{"formula": "Pd2Si (dipalladium silicide)", "sg": "No. 189", "case": "substitutional chromium on the silicon site, energetically preferred site among the inequivalent ones", "xc": "r²SCAN", "Bader charge on Cr [e]": 0.90, "local magnetic moment on Cr [μ_B]": 3.64, "Ω_rel [Å3]": 5.7, "shortest Cr-Pd interatomic distance [Å]": 2.54, "shortest Cr-Si interatomic distance [Å]": 3.08}